DFT results

gas-phase dissociative ionization e⁻ + Si(NH2)(OMe)3 → Si(OMe)3⁺ + NH2 + 2 e⁻ | B2GP-PLYP-D3(BJ)//ωB97X-D3(BJ) (remark: not checked against measurements) | thermochemical onset at 0 K 10.85 eV
dissociative electron attachment to gas-phase MoF3Cl yielding MoF3⁻ + Cl | r2SCAN-D4//ωB97X-D3(BJ) (remark: not checked against measurements; a ground state's spin is unsure) | thermochemical onset at 0 K 2.35 eV
dissociative electron attachment to gas-phase CBrI yielding CBr⁻ + I | PBE0-D3(BJ)//ωB97X-D3(BJ) (remark: not checked against measurements) | thermochemical onset at 0 K 0.55 eV
dissociative electron attachment to gas-phase TaOCl3 yielding TaCl3⁻ + O | PBE0-D3(BJ)//ωB97X-D3(BJ) (remark: not checked against measurements; a ground state's spin is unsure) | thermochemical onset at 0 K 6.58 eV
e + TeCl → Te+ + Cl- + e (ion-pair production, gas phase) | r2SCAN-D4//ωB97X-D3(BJ) (remark: not checked against measurements) | thermochemical onset at 0 K 8.18 eV
gas-phase dissociative electron attachment e⁻ + Ir(acac)(cod) → Ir(cod) + acac⁻, acac: acetylacetonato, cod: 1,5-cyclooctadiene | PBE0-D3(BJ)//ωB97X-D3(BJ) (remark: not checked against measurements) | thermochemical onset at 0 K 2.36 eV
gas-phase ion-pair formation e⁻ + MoCpH(CO)2 → MoCpH(CO)⁻ + CO⁺ + e⁻ | r2SCAN-D4//ωB97X-D3(BJ) (remark: not checked against measurements; a ground state's spin is unsure) | thermochemical onset at 0 K 14.78 eV
gas-phase DEA channel CF2BrCF2Br + e⁻ → CF2BrCFBr⁻ (as loosely bound fragments) + F, parent molecule: 1,2-dibromotetrafluoroethane | ωB97M-V//ωB97X-D3(BJ) (remark: not checked against measurements) | thermochemical onset at 0 K 1.99 eV
the gas-phase dissociative ionization e⁻ + IrI2 → IrI⁺ + I + 2 e⁻ | ωB97M-V//ωB97X-D3(BJ) (remark: not checked against measurements; includes a large, rough spin-orbit shift) | thermochemical onset at 0 K 11.25 eV
the gas-phase dissociative ionization e⁻ + VO(OiPr)2 → V(OiPr)2⁺ + O + 2 e⁻ | r2SCAN-D4//ωB97X-D3(BJ) (remark: not checked against measurements) | thermochemical onset at 0 K 13.40 eV
gas-phase dissociative electron attachment e⁻ + InEt2(hmds) → InEt2 + hmds⁻, hmds: bis(trimethylsilyl)amido | PBE0-D3(BJ)//ωB97X-D3(BJ) (remark: not checked against measurements) | thermochemical onset at 0 K 1.07 eV
reaction MnCl(CO)(g) + e⁻ → MnCl(g) + CO⁺(g) + 2e⁻ | PBE0-D3(BJ)//ωB97X-D3(BJ) (remark: not checked against measurements) | thermochemical onset at 0 K 14.72 eV
gas-phase ion-pair formation e⁻ + ZrCpF3 → ZrF3⁺ + Cp⁻ + e⁻ | r2SCAN-D4//ωB97X-D3(BJ) (remark: not checked against measurements) | thermochemical onset at 0 K 10.18 eV
reaction IrO2(OH)2(g) + e⁻ → IrO(OH)2(g) + O⁻(g) | CCSD(T)//ωB97X-D3(BJ) (remark: not checked against measurements; some of this molecule's thresholds have a large triples correction) | thermochemical onset at 0 K 1.83 eV
dissociative electron capture by gaseous Ru(C6H6)2 to form the Ru(C6H6)⁻ anion and neutral C6H6 | PBE0-D3(BJ)//ωB97X-D3(BJ) (remark: not checked against measurements) | thermochemical onset at 0 K 1.45 eV
the gas-phase dissociative ionization e⁻ + NHiPr → (CH3)2CNH + H⁺ + 2 e⁻, parent molecule: isopropylaminyl radical | r2SCAN-D4//ωB97X-D3(BJ) (remark: not checked against measurements) | thermochemical onset at 0 K 14.72 eV
the gas-phase dissociative ionization e⁻ + SnI2 → SnI + I⁺ + 2 e⁻ | r2SCAN-D4//ωB97X-D3(BJ) (remark: not checked against measurements) | thermochemical onset at 0 K 13.05 eV
gas-phase dissociative electron attachment e⁻ + Mg(OMe)2 → Mg(OMe)⁻ + OCH3 | ωB97M-V//ωB97X-D3(BJ) (remark: not checked against measurements) | thermochemical onset at 0 K 2.80 eV
gas-phase dissociative electron attachment e⁻ + TiCl3(NHMe) → TiCl3⁻ + NHMe | B2GP-PLYP-D3(BJ)//ωB97X-D3(BJ) (remark: not checked against measurements) | thermochemical onset at 0 K 1.46 eV
the gas-phase dissociative electron attachment e⁻ + Zr(NMe2)3 → Zr(NMe2)2 + NMe2⁻ | r2SCAN-D4//ωB97X-D3(BJ) (remark: not checked against measurements; a ground state's spin is unsure) | thermochemical onset at 0 K 3.31 eV
gas-phase dissociative electron attachment e⁻ + GeMeF3 → GeMeF2 + F⁻ | CCSD(T)//ωB97X-D3(BJ) (remark: not checked against measurements) | thermochemical onset at 0 K 2.31 eV
gas-phase ion-pair dissociation e⁻ + HfCl3I → HfCl2I⁺ + Cl⁻ + e⁻ | r2SCAN-D4//ωB97X-D3(BJ) (remark: not checked against measurements) | thermochemical onset at 0 K 9.27 eV
the gas-phase dissociative electron attachment e⁻ + YCl2(OMe) → YCl(OMe)⁻ + Cl | B2GP-PLYP-D3(BJ)//ωB97X-D3(BJ) (remark: not checked against measurements) | thermochemical onset at 0 K 4.16 eV
gas-phase dissociative electron attachment e⁻ + AlMe(dmae) → AlMe + dmae⁻, dmae: 2-dimethylaminoethoxo | B2GP-PLYP-D3(BJ)//ωB97X-D3(BJ) (remark: not checked against measurements) | thermochemical onset at 0 K 2.38 eV
the gas-phase dissociative electron attachment e⁻ + CCl4 → CCl3 + Cl⁻ | CCSD(T)//ωB97X-D3(BJ) (remark: not checked against measurements) | thermochemical onset at 0 K -0.62 eV
gas-phase dissociative ionization e⁻ + MgEt(NH2) → Mg(NH2)⁺ + C2H5 + 2 e⁻ | B2GP-PLYP-D3(BJ)//ωB97X-D3(BJ) (remark: not checked against measurements) | thermochemical onset at 0 K 9.47 eV
gas-phase electron–FeI2 collision process yielding the FeI⁺ fragment ion, a neutral I atom and 2 free electrons | ωB97M-V//ωB97X-D3(BJ) (remark: not checked against measurements; includes a large, rough spin-orbit shift) | thermochemical onset at 0 K 10.94 eV
the gas-phase ion-pair formation e⁻ + TaClBr2 → TaClBr⁺ + Br⁻ + e⁻ | ωB97M-V//ωB97X-D3(BJ) (remark: not checked against measurements; a ground state's spin is unsure) | thermochemical onset at 0 K 8.46 eV
gas-phase dissociative ionization e⁻ + Zn(OMe)2 → Zn(OMe) + OCH3⁺ (rearranged) + 2 e⁻ | CCSD(T)//ωB97X-D3(BJ) (remark: not checked against measurements) | thermochemical onset at 0 K 10.86 eV
reaction SnFBr3(g) + e⁻ → SnFBr2(g) + Br⁻(g) | B2GP-PLYP-D3(BJ)//ωB97X-D3(BJ) (remark: not checked against measurements) | thermochemical onset at 0 K -0.27 eV
dissociative ionization of gaseous TeBr(NH2) to TeBr⁺ + NH2 + 2e⁻ by electron impact | ωB97M-V//ωB97X-D3(BJ) (remark: not checked against measurements) | thermochemical onset at 0 K 10.99 eV
gas-phase dissociative ionization e⁻ + WMe → W⁺ + CH3 + 2 e⁻ | PBE0-D3(BJ)//ωB97X-D3(BJ) (remark: not checked against measurements) | thermochemical onset at 0 K 10.46 eV